Simulation summary

Compound  Symmetry  Method  Total magnetic moment per atom [μB/atom]
rhombohedral Al2Se3  #167  r²SCAN  0.0
monoclinic Sn2HfS4  #12  r²SCAN+rVV10  0.0